Calculations on the recoil ejection of NH from the surface of β-Si3N4(0001) with 6.0 F and 6.0 NH per nm² (kick 50° from the outward normal at a random open azimuth to the group NH as a whole, which has 2 N-Si bonds to the surface and whose N lies 1.32 Å below the highest atom, 1.50 nm² cell at 0 K, one trajectory after a recoil of 11.63 eV) with r2SCAN molecular dynamics yield a maximum restoring force on NH of 7.47 eV/Å, an increase in NH height at maximum force F_max of 0.62 Å, an off-normal angle of the NH trajectory as it gets clear of the surface of 23 deg, a lateral KE of the ejected NH as it comes clear of 0.22 eV, a rovibrational kinetic energy of NH as it clears the surface of 0.06 eV and a slab kinetic energy as NH clears the surface of 1.81 eV.